## Ba2SnS4 (Ama2)
GGA-PBEsol results
average electron effective mass: 0.45 m₀

## YSc₃In₃N₇ (R3m)
SCAN results
average electron effective mass: 0.54 m₀

## CdZnTe₂ (P3m1), +1.5% biaxial strain in the (0001) plane
WC results
average electron effective mass: 0.05 m₀

## MgZn₂Te₃ (Imm2)
GGA-PBEsol results
average electron effective mass: 0.11 m₀

## zinc metasilicate (C2/m), +3% uniaxial strain along [010], other dimensions held
GGA-PBE results
average electron effective mass: 0.30 m₀

## WMoS₄ (P-6m2), +3% biaxial strain in the (0001) plane
MS2 results
average electron effective mass: 0.57 m₀

## Ca₃SiS (P3m1)
r²SCAN results
average electron effective mass: 0.54 m₀

## GaAlN₂ (P3m1), -3% biaxial strain in the (0001) plane, other dimensions held
GGA-PBE results
average electron effective mass: 0.26 m₀

## GeSn₅N₈ (F-43m), +3% uniaxial strain along [001]
SCAN results
average electron effective mass: 0.11 m₀

## Na₂Cd₃Se₄ (P-43m)
GGA-PBEsol results
average electron effective mass: 0.11 m₀

## Si₂GeO₆ (C2)
vdW-DF-C09 results
average electron effective mass: 0.59 m₀

## Pb₂ScTaS₆ (C2/m), +1% uniaxial strain along [100], other dimensions held
GGA-PBE results
remark: doubtful
average electron effective mass: 0.45 m₀

## B₂TaNbO₈ (I-4m2), -1% uniaxial strain along [110]
DFT-LDA results
remark: doubtful: the result may have an error that comes from the set-up or the analysis
average electron effective mass: 3.14 m₀

## Ga₂SeS (P3m1), +3% uniaxial strain along [1-100]
DFT-LDA results
average electron effective mass: 0.12 m₀

## InSi₂TaO₈ (I-4m2)
GGA-PBEsol results
average electron effective mass: 1.37 m₀

## InGaAl₂N₄ (Pm)
SCAN results
average electron effective mass: 0.21 m₀